Simulation summary

monoclinic ordered Sn0.5Ge0.5O2 (P21/c) (+1% isotropic strain within the (001) plane) was studied in vdW-DF2, where its energy relative to the unstrained structure equals 1.495 meV per atom and its average in-plane normal stress (+ tensile, − compressive) equals 2.064 GPa.

Within DFT (PBEsol), a sheet of GeSSe (+3% biaxial strain in its plane) is found to have an energy relative to the unstrained structure of 18.81 meV per atom and an average in-plane stress (tensile positive) of 2.863 N/m.

Within PET-OMat-S (machine-learned potential), orthorhombic Hf3Ni2Si3 (Cmcm) (-1% isotropic strain within the (001) plane) is found to have an energy relative to the unstrained structure of 3.071 meV per atom and an average in-plane normal stress (+ tensile, − compressive) of -3.242 GPa.

Within PET-MAD-S 1.6 (machine-learned potential), Ge3Si3N8 (R3) (+1.6% biaxial strain in the (0001) plane, other dimensions held) is found to have an energy relative to the unstrained structure of 10.02 meV per atom and an average in-plane normal stress (+ tensile, − compressive) of 9.282 GPa.

Within DFT-LDA, hexagonal ordered In0.5Ga0.5S (P-6m2) (+0.75% isotropic strain within the (0001) plane) is found to have an energy relative to the unstrained structure of 0.872 meV per atom and an average in-plane normal stress (+ tensile, − compressive) of 0.842 GPa.

Within SevenNet-l3i5+D3(BJ) (machine-learned potential), orthorhombic HfO8SiSn2 (Cmm2) (-0.75% [010] uniaxial strain) is found to have an energy relative to the unstrained structure of 0.884 meV per atom and a uniaxial tensile stress (negative in compression) of -3.386 GPa.

monoclinic Sb2Se5Sn2 (Cm) (-3% uniaxial deformation along [100], cell otherwise fixed) was studied in DFT-LDA, where its energy relative to the unstrained structure equals 6.534 meV per atom and its uniaxial tensile stress (negative in compression) equals -2.717 GPa.

Within DFT (PBE), rhombohedral zinc silicon nitride (R3m) (-2.4% isotropic strain within the (0001) plane) is found to have an energy relative to the unstrained structure of 16.37 meV per atom and an average in-plane normal stress (+ tensile, − compressive) of -9.989 GPa.